DFT results

r2SCAN+rVV10 gives the reaction Hf(NMe2)3* → Hf(NMe2)2* + NMe2* (further dissociation; following Hf(NMe2)4 → Hf(NMe2)3* + NMe2*; the grafted Hf is bonded to two O of the surface) on bare amorphous InGaZnO4 (in-plane supercell area 1.16 nm²) (remark: one patch of a glass that a learned potential made; other bonds change too) a d_N-Ga (new bond, final state) of 2.08 Å.

r2SCAN+rVV10 predicts that the reaction N2H4(g) → N2H3* + H* (dissociative adsorption; N2H3 goes to the Ga rest atom and H to the Ga adatom) at an adatom and the nearest rest atom (bare Ga and bare Ga) on clean GaN(0001)-2×2 with Ga adatoms (1.05 nm² cell) has a d_N-Ga (new bond, final state) of 1.87 Å and a d_H-Ga (new bond, final state) of 1.83 Å.

r2SCAN+rVV10 predicts that the reaction NH3(g) → NH2* + H* (dissociative adsorption; NH2 goes to the Ga atom and H to the N atom) at two bonded surface atoms (bare Ga and bare N) on clean Al0.25Ga0.75N (10-10) (in-plane supercell area 1.29 nm²) (remark: one random arrangement of the alloy) has a d_N-Ga (new bond, final state) of 1.85 Å and a d_H-N (new bond, final state) of 1.02 Å.

r2SCAN+rVV10 gives the reaction NH3(g) → NH2* + H* (dissociative adsorption; NH2 goes to the Ga atom and H to the N atom) at two bonded surface atoms (bare Ga and bare N) on clean Al0.5Ga0.5N(10-10) (1.27 nm² cell) (remark: one random arrangement of the alloy) a d_N-Ga (new bond, final state) of 1.85 Å and a d_H-N (new bond, final state) of 1.02 Å.